{"compound": "RuCoS4", "space_group": "#14", "method": "DFT-r2SCAN", "mean atomic volume [Å³ per atom]": 14.9}